Within HSE, Rb2AgVSe4 in Fddd is found to have a calculated least direct gap of 1.71 eV.
Ag3AsI6 in R3 was studied in HSE, where its calculated least direct gap equals 2.31 eV.
Fe2CrBr6 in P21/c was studied in r2SCAN+U+rVV10, where its calculated least direct gap equals 1.44 eV.
RbFe2Cl2F5 in P21/m was studied in HSE, where its calculated least direct gap equals 4.01 eV.
LuYCu2Te4 in P2/m was studied in HSE, where its calculated least direct gap equals 1.20 eV.
Within r2SCAN0, TlMgScF6 in F-43m is found to have a calculated least direct gap of 7.48 eV, a density of 4.89 g/cm³ and an energy above competing phases of 37 meV/atom.
Na3LuSb2 in I-42d was studied in HSE, where its calculated least direct gap equals 2.27 eV.
Within r2SCANh, Ba2GaNbO6 in P63/mmc is found to have a calculated least direct gap of 3.26 eV, a density of 6.61 g/cm³ and an energy above competing phases of 20 meV/atom.
Within r2SCAN+D4, (SCl2)(POCl3) in P1 is found to have a calculated least direct gap of 2.70 eV.
Experimentally, SiC (3C, F-43m) has a smallest direct gap of 6.0 eV (298 K). carborundum (SiC) in Pbam was studied in HSE, where its calculated least direct gap equals 3.76 eV.
NaTl2RhF6 in Fm-3m was studied in HSE, where its calculated least direct gap equals 3.99 eV.
In experiments on Mg3V2O8 (Cmce), the optical gap is 3.85 eV (fundamental absorption boundary, optical absorption). Within HSE, magnesium orthovanadate (Mg3V2O8) in R-3m is found to have a calculated least direct gap of 5.00 eV.
PbAc2MgO6 in P21/c was studied in r²SCAN, where its calculated least direct gap equals 2.98 eV.
Li2BO in P-3m1 was studied in GGA-PBE, where its calculated least direct gap equals 0.12 eV.
Within r²SCAN, BaLa2CoS5 in I4/mcm is found to have a calculated least direct gap of 0.92 eV.
Within r2SCAN+U, Ni3Mn2TiO8 in Cm is found to have a calculated least direct gap of 1.14 eV.
HfSe2S in Pnma was studied in HSE, where its calculated least direct gap equals 1.37 eV and its calculated band gap with spin-orbit coupling equals 1.07 eV.
Pb3Te2Se in P-3m1 was studied in HSE, where its calculated least direct gap equals 1.01 eV.
BaThTeO6 in P-6c2 was studied in HSE, where its calculated least direct gap equals 4.06 eV.
Within HSE, selenium oxydibromide (SeOBr2) in P212121 is found to have a calculated least direct gap of 3.52 eV.
Within HSE, CsTlY2Te4 in R-3m is found to have a calculated least direct gap of 2.41 eV.
CuAuCl4 in P2/c was studied in HSE, where its calculated least direct gap equals 1.09 eV.
Within r2SCANh, ordered Rb0.5K0.5NbO3 in Cm is found to have a calculated least direct gap of 3.98 eV, a density of 5.10 g/cm³ and an energy above competing phases of 18 meV/atom.
Within HSE, half-Heusler HfRhAs is found to have a calculated least direct gap of 0.99 eV.
orthorhombic beryllium silicon nitride in Pna21 was studied in r²SCAN, where its calculated least direct gap equals 5.96 eV.
Within r2SCAN+U, NiAlCrO4 in P21 is found to have a calculated least direct gap of 2.60 eV.
GeH2S3 in Cc was studied in HSE, where its calculated least direct gap equals 4.07 eV.
Within r2SCANh, LuZr2O5F in Imm2 is found to have a calculated least direct gap of 5.42 eV, a density of 7.34 g/cm³ and an energy above competing phases of 59 meV/atom.
Within r²SCAN, K2Fe2O3Se in C2 is found to have a calculated least direct gap of 2.27 eV.
TlTaF6 in P42/mcm was studied in HSE, where its calculated least direct gap equals 6.09 eV.
AgBi2AuS4 in C2/c was studied in HSE, where its calculated least direct gap equals 1.67 eV.
Na3Mg2Cd4P5 in P3m1 was studied in HSE, where its calculated least direct gap equals 0.35 eV.